hexagonal Al3Sc4 in P6/mmm, #191 by PBEsol => frequency of the lowest Γ-point optical mode (negative values denote imaginary frequencies) 136.1 cm-1, phonon-limited basal-plane resistivity at room temperature 52.02 uOhm cm, c-axis resistivity due to electron-phonon scattering at room temperature 52.78 uOhm cm, EPC constant λ 0.681, electron mean free path at room temperature 2.414 nm
triclinic Cu2BaGeS3Se in P1, #1 by r2SCAN+D3(BJ) (remark: without LO-TO splitting) => ω_max(Γ) 391 cm-1